compound; system; method; remark; result
a-HfO2 slab with 6.7 surface OH per nm²; "reaction O-[C4H12NSi]* + Ru(EtCp)2 → O-Ru(EtCp)* + [C4H12NSi]EtCp (Ru(EtCp)2 = bis(ethylcyclopentadienyl)ruthenium) at a full inhibitor layer of bis(dimethylamino)dimethylsilane (bound by SiMe2(NMe2)2 + H* → SiC4H12N* + C2H7N; 1.7 per nm²), 1.19 nm² cell, gas at 10 Pa"; transition-state theory on r2SCAN+rVV10; "not checked against measurements; from a constrained structure, not a true saddle; one patch of a glass that a learned potential made; the final products' energy is unknown; with estimated vibrations"; "log10 of the net rate per site in s⁻¹, ignoring competing reactions (150 °C) -56.2; log10 of the net rate per site in s⁻¹, ignoring competing reactions (250 °C) -45.8; log10 of the net rate per site in s⁻¹, ignoring competing reactions (350 °C) -38.7"
a-Al2O3 slab with 7.2 surface OH per nm²; "reaction O-H* + MoO2Cl2 → O-MoO2Cl* + HCl at a full inhibitor layer of butyltrihydroxysilane (bound by Si(nBu)(OH)3 + OH* → SiC4H11O3* + H2O; 3.6 per nm²), 1.11 nm² cell, gas at 10 Pa"; transition-state theory on ωB97M-V//r2SCAN+rVV10; "not checked against measurements; from a constrained structure, not a true saddle; one patch of a glass that a learned potential made; the separated products may be too high; the slab has a lower form; with estimated vibrations"; "log10 of the net rate per site in s⁻¹, ignoring competing reactions (250 °C) -3.0; log10 of the net rate per site in s⁻¹, ignoring competing reactions (400 °C) -2.4; log10 of the net rate per site in s⁻¹, ignoring competing reactions (550 °C) -1.9"
SiOCH model surface of methylated a-SiO2 (2.8 Si-CH3/nm², 1.4 OH/nm²); reaction O-H* + SiMe2Cl2 → O-SiMe2Cl* + HCl (SiMe2Cl2 = dichlorodimethylsilane), 1.45 nm² cell, gas at 10 Pa; transition-state theory on r2SCAN+rVV10; "this method missed its lab check on sticking probabilities; one patch of a glass that a learned potential made; the slab may have a lower form"; "log10 of the net rate per site in s⁻¹, ignoring competing reactions (150 °C) -7.9; log10 of the net rate per site in s⁻¹, ignoring competing reactions (250 °C) -6.5; log10 of the net rate per site in s⁻¹, ignoring competing reactions (350 °C) -5.6; log10 of the net rate per site in s⁻¹, ignoring competing reactions (450 °C) -4.9"
OH-terminated wz-CoO(0001), 5.7 bridge-bonded OH per nm², a model for cobalt's native oxide; reaction O-H* + MoOF4 → O-MoF4(OH)*, 1.40 nm² cell, gas at 10 Pa; transition-state theory on rev-vdW-DF2//r2SCAN+rVV10; "this method missed its lab check on sticking probabilities; a higher saddle may lie on the way; includes a rearrangement of the surface; its electronic state is in doubt; other bonds change too; the product can fall back, so it assumes a further step that takes 1 s; this method nearly closes the oxide's gap; with estimated vibrations"; "log10 of the net rate per site in s⁻¹, ignoring competing reactions (150 °C) -11.8; log10 of the net rate per site in s⁻¹, ignoring competing reactions (250 °C) -9.5; log10 of the net rate per site in s⁻¹, ignoring competing reactions (350 °C) -7.9; log10 of the net rate per site in s⁻¹, ignoring competing reactions (450 °C) -6.7"
clean tungsten (110) surface; "reaction HfCp(NMe2)3 → Hf(C5H5)(NMe2)2* + NMe2* (HfCp(NMe2)3 = (cyclopentadienyl)tris(dimethylamido)hafnium) at a full inhibitor layer of methanesulfonic acid (bound by MeSO3H → CH3SO3* + ½ H2; 6.1 per nm²), 1.48 nm² cell, gas at 10 Pa"; transition-state theory on optB88-vdW//r2SCAN+rVV10; "not checked against measurements; a surface atom is drawn up, over an unknown barrier; from a constrained structure, not a true saddle; its electronic state is in doubt; the final products' energy is unknown; with estimated vibrations"; "log10 of the net rate per site in s⁻¹, ignoring competing reactions (150 °C) -88.7; log10 of the net rate per site in s⁻¹, ignoring competing reactions (250 °C) -73.1; log10 of the net rate per site in s⁻¹, ignoring competing reactions (350 °C) -62.5"
amorphous TiO2 with 4.1 OH per nm²; reaction O-H* + RuCpEt(CO)2 → O-RuEt(CO)2* + CpH (RuCpEt(CO)2 = dicarbonyl(cyclopentadienyl)(ethyl)ruthenium), 1.46 nm² cell, gas at 10 Pa; transition-state theory on rev-vdW-DF2//r2SCAN+rVV10; "this method missed its lab check on sticking probabilities; a higher saddle may lie on the way; one patch of a glass that a learned potential made; with estimated vibrations"; "log10 of the net rate per site in s⁻¹, ignoring competing reactions (150 °C) -8.9; log10 of the net rate per site in s⁻¹, ignoring competing reactions (250 °C) -6.9; log10 of the net rate per site in s⁻¹, ignoring competing reactions (350 °C) -5.6; log10 of the net rate per site in s⁻¹, ignoring competing reactions (450 °C) -4.7"
a-Si3N4 with 4.3 NH2/nm² and 4.3 NH/nm²; reaction Ru(cymene)(chd) → Ru(cymene)* + chd (Ru(cymene)(chd) = (1,3-cyclohexadiene)(p-cymene)ruthenium), 1.16 nm² cell, gas at 10 Pa; transition-state theory on optB88-vdW//r2SCAN+rVV10; "r2SCAN+rVV10 missed its lab check on sticking probabilities; a lower path may exist; its edge-sharing tetrahedra may be unusually reactive; one patch of a glass that a learned potential made; the slab has a lower form; with estimated vibrations"; "log10 of the net rate per site in s⁻¹, ignoring competing reactions (150 °C) -24.6; log10 of the net rate per site in s⁻¹, ignoring competing reactions (250 °C) -19.9; log10 of the net rate per site in s⁻¹, ignoring competing reactions (350 °C) -16.7; log10 of the net rate per site in s⁻¹, ignoring competing reactions (450 °C) -14.4"
bare Mo(110); "reaction MoO2Cl2 → MoOCl2* + O* at a full inhibitor layer of hexanethiol (bound by HexSH → C6H13* + S* + ½ H2; 2.6 per nm²), 1.54 nm² cell, gas at 10 Pa"; transition-state theory on optB88-vdW//r2SCAN+rVV10; "not checked against measurements; from a constrained structure, not a true saddle; other bonds change too; the inhibitors move aside, over an unknown barrier; the product can fall back, so it assumes a further step that takes 1 s; with estimated vibrations"; "log10 of the net rate per site in s⁻¹, ignoring competing reactions (250 °C) 1.1; log10 of the net rate per site in s⁻¹, ignoring competing reactions (400 °C) 0.9; log10 of the net rate per site in s⁻¹, ignoring competing reactions (550 °C) -0.1"